Computed values

formula & space group & theory & result \\
\hline
C$_{16}$H$_{10}$FNOS & P$\bar{1}$ & r²SCAN+rVV10 & gap slope with pressure -160 meV/GPa; calculated gap slope with log volume 1.67 eV; calculated least direct gap slope with log volume 1.59 eV; hydrostatic bulk modulus 10.4 GPa \\
Co$_2$LaRbCl$_8$ & R$\bar{3}$ & HSE & sizes of the largest moments within atomic spheres (Co) 2.57 μB \\
GeSbS & Pnna & r²SCAN+rVV10 & elastic constant (C11) 55.6 GPa; elastic constant (C12) 33.7 GPa; elastic constant (C13) 10.9 GPa; elastic constant (C22) 56.9 GPa; elastic constant (C23) 12.5 GPa; elastic constant (C33) 16.4 GPa \\
MgSiO$_3$ post-perovskite & Cmcm & r²SCAN & elastic constant (C11) 629 GPa; elastic constant (C12) 39.7 GPa; elastic constant (C13) 84.5 GPa; elastic constant (C22) 437 GPa; elastic constant (C23) 109 GPa; elastic constant (C33) 505 GPa \\
RuOI2 & Immm & r²SCAN+rVV10 & sizes of spin moments (with spin-orbit coupling, Ru) 0.69 μB \\
Au$_3$La$_4$Ge & Pmm2 & r²SCAN & formation energy -0.9 eV/atom \\
CaIr2Ga2 & P4/nmm & r²SCAN & mean Bader charge (Ca) 1.46 e; mean Bader charge (Ir) -1.23 e; mean Bader charge (Ga) 0.50 e \\
ordered Sr$_{0.5}$Ca$_{0.5}$Pd & Amm2 & r²SCAN & width of hyperbolic range 0.00 eV; mean interband ε2 from 800 to 2500 nm 29 \\
CoRh4Zn2Ge & P4/mmm & r²SCAN & formation energy -0.4 eV/atom \\
Zn$_{17}$ZrSc & R3m & r²SCAN & quadrupole coupling size (Zr) 2.39 MHz; highest NQR line (Zr) 0.716 MHz \\
AmRa$_5$O$_6$ & C2/m & r²SCAN & largest spin moment within a sphere 5.96 μB \\
FeRu5Ga4 & P4/mmm & r²SCAN & net magnetic moment 0.0 μB/atom \\
AgCuF3 & P21/c & r²SCAN+U & volume 13 Å³/atom \\
BiGaBa$_2$P & P2$_1$/m & r²SCAN+rVV10 & absorption of a small sphere in water (400 to 700 nm) 13 μm²/μm³; absorption of a small sphere in water (700 to 1350 nm) 7.6 μm²/μm³ \\
Zn$_5$Au$_7$Ca & Imm2 & r²SCAN & states at the Fermi level 0.29 per eV per atom \\
Pd14SnSb & P4/mmm & r²SCAN & unscreened plasma energy of free electrons 4.21 eV; plasmonic quality −ε1/ε2 at 633 nm 0.50; sunlight absorbed by an opaque piece 32 %; daylight through a 10 nm film 25 %; width of hyperbolic range 0.00 eV; mean interband ε2 from 800 to 2500 nm 45 \\
In4Se5S & C2/m & r²SCAN+rVV10 & field gradient Vzz (S) -2.63 ×10²¹ V/m²; field gradient's asymmetry (S) 0.16; quadrupole coupling size (S) 4.41 MHz; highest NQR line (S) 2.21 MHz \\
Co$_4$MgSi$_6$ & I$\bar{4}$2m & r²SCAN & interband ε2 (0.5 eV) 34; interband ε2 (0.75 eV) 24; interband ε2 (1 eV) 17; interband ε2 (1.25 eV) 9.1; interband ε2 (1.5 eV) 7.3; interband ε2 (2 eV) 13 \\
Fe$_2$TaHf & P4/mmm & r²SCAN & nearest neighbours (Hf–Fe) 2.68 Å; nearest neighbours (Ta–Fe) 2.68 Å \\
TlTe & I4/mcm & r²SCAN+rVV10 & mean Bader charge (Tl) 0.43 e; mean Bader charge (Te) -0.43 e \\
C$_{14}$H$_{14}$CoN$_2$O$_4$ & P$\bar{1}$ & r²SCAN+rVV10 & volume 9 Å³/atom \\
Ga$_3$Au$_6$Ca & P1 & r²SCAN & calculated band gap 0.0 eV \\
Pd$_2$BaSi & R$\bar{3}$m & r²SCAN & mean Bader basin volume (Ba) 27.8 Å³; mean Bader basin volume (Pd) 22.1 Å³; mean Bader basin volume (Si) 18.7 Å³ \\
Ru$_4$VSi$_3$ & P4/mmm & r²SCAN & nearest neighbours (Ru–Si) 2.51 Å; nearest neighbours (V–Ru) 2.56 Å \\